First-principles data

RPBE ΔSCF on r2SCAN+rVV10 geometries run on bare Cu(111), surface Cu atom (bonded to 9 Cu, and to Cl of the adsorbate; level with the adsorbate-free surface's top heavy atom; one of 6 alike) beside reacted SOCl2 (split into OS (on Cu) and 2 × Cl (on Cu)), coverage 1.14 per nm² (remark: other products may be lower) finished: core-level Cu 2p3/2 binding energy (from the Fermi level, calibrated to one measured line) = 932.62 eV, core-level Cu 2p3/2 binding-energy shift (relative to the substrate's own line) = -0.19 eV